Calculated properties

r2SCAN predicts that titanium tungsten aluminum silicide (Ti₃WAl₂Si₆) (Cm) has a volume of 14.3 Å³ per atom.